Computed values

CoNi4Cu3 [P2/m], neutral Ni vacancy (next to 8 Cu and 4 Ni), 32-atom cell; EV93; DOS within ~0.4 eV of E_F: 1.121 states/eV per atom; spin polarization P close to the Fermi level: -56.08 %; total spin moment per cell: 13.19 μB; largest local magnetic moment (spin contribution): 1.785 μB